An F atom (bonded to Hf of the surface) of reacted ClF3 (split into ClF2 (on O) and F (on Hf)) on fluorinated monoclinic HfO2(001), with 7.6 bridging F per nm² (coverage 0.95 per nm²) was studied in r²SCAN+rVV10 (remark: one of several forms of this termination; the surface is metastable, as it has a lower form; other products may be lower), where its d(F–Hf_surf) equals 1.97 Å and its Δz above the uppermost heavy atom of the adsorbate-free surface equals 0.9 Å.
F on O's site next to Si on Y's site in cubic Y2O3 (Ia-3) (charge 0, C1 symmetry, local vibrational mode: the 3rd highest of 3) was studied in HSE06 at r²SCAN's lattice (remark: its lab check passed, but had no case like this), where its harmonic frequency ω equals 711 1/cm.
the Cl_O defect in a-In-Ga-Zn-O with a cation ratio of In:Ga:Zn = 3:1:1 was studied in HSE (remark: a learned potential made the glass; not checked against measurements; a lower hop is often missed; one hop doesn't show how mobile it is), where its standard deviation over sites of the lowest single-hop barrier for Cl migration, charge +1 equals 0.89 eV.
Within HSE, a defect pair of B substituting for Si and O substituting for N (B_{Si}–O_{N}) in beta-N4Si3 (N site, CN = 3 (Si), d_avg = 1.74 Å, M = 1 μB (q = -1), 0 μB (q = -2), metastable at q = -2) (remark: one charge is never the lowest (negative U); the pair isn't bound at some charges) is found to have a trap level Et − Ev (-/2-) of 5.24 eV and a trap depth Ec − Et (-/2-) of 0.53 eV.
Within HSE06 on r²SCAN geometries, a Ga atom (bonded to 5 O at 1.86 to 2.05 Å) in amorphous indium gallium oxide with an atomic In:Ga ratio of 1:2 (non-defective cell, melt-quench realization 5) (remark: such values missed their lab check; a learned potential made the glass) is found to have a C_Q(⁷¹Ga) of -20.6 MHz.
Within RPBE//rev-vdW-DF2, bond cleavage in HCOOH* to yield HCOO* and H* on Rh(111) with an acetylacetonate adlayer of 1.9 ligands nm⁻² (1.57 nm² cell, acac: acetylacetonate) (remark: the clean surface's value is doubtful; the clean surface's cell may differ in width) is found to have a transition-state destabilization relative to the clean surface, both energies referenced to the gas (positive = less stable) of 0.10 eV.
the oxidative reaction between the HO2⁻ ion and the Si–H bond of SiH(SiH3)2–H (a molecular model of silicon) in aqueous medium (multistep oxidation pathway, [etchant] = 1 M, without additional explicit water) was studied in ωB97M-V/SMD//B3LYP-D4 (remark: this method missed its lab check; probably too high, as this functional overestimates saddles with a long O-O bond; with so few waters the barrier may be far off), where its gas-phase electronic contribution to the activation free energy at 25 °C equals 78.8 kJ/mol, its solvation contribution to the Gibbs free energy of activation (implicit solvent, 25 °C) equals -5.6 kJ/mol, its zero-point correction to the Gibbs free energy barrier at 25 °C equals -7.9 kJ/mol, its finite-temperature enthalpy correction to the Gibbs free energy barrier (without ZPVE) at 25 °C equals 0.1 kJ/mol and its entropy term (-TΔS) of the free energy barrier at 25 °C equals -1.5 kJ/mol.
the gas-phase ligand exchange via proton transfer Ga(CH3)3 + HN(CH3)2 → Ga(N(CH3)2)(CH3)2 + CH4 was studied in ωB97X-D3(BJ), where its S(TS) − S(separated reactants) at 298 K and 1 bar on the singlet spin surface equals -173.9 J/(mol K) and its ΔZPVE from the separated reactants to the singlet TS equals -6.6 kJ/mol.